DFT results

We ran PET-MAD-S 1.6 (machine-learned potential) on K2Na2Pb2P3N (space group Fmm2, orthorhombic) and found that its heat of formation is -0.03 eV/atom. We ran DFT (LDA) on Bi2GaAlSb4 (space group I-42m, tetragonal) and found that its heat of formation is 0.16 eV/atom. When YInGa4Sc2N8 (space group I-4m2, tetragonal) is calculated with DFT-PBE (remark: doubtful: it includes the strain energy of another functional's geometry), the heat of formation is -0.74 eV/atom. When GeSi2N4 (space group I-42d, tetragonal) is calculated with DFT (LDA) (remark: doubtful: it includes the strain energy of another functional's geometry), the heat of formation is -0.98 eV/atom. We ran SevenNet-l3i5 (machine-learned potential) on CoNiSi4 (space group R-3m, rhombohedral) and found that its heat of formation is -0.45 eV/atom. When TaMo2S5Se (space group Cm) is calculated with PBE+D3(BJ), the heat of formation is -1.01 eV/atom. When a 2D sheet of In6TeS5 is calculated with RPBE (remark: doubtful: it includes the strain energy of another functional's geometry), the heat of formation is -0.47 eV/atom. When NbNiSi (space group F-43m, cubic) is calculated with DFT (LDA), the heat of formation is -0.45 eV/atom.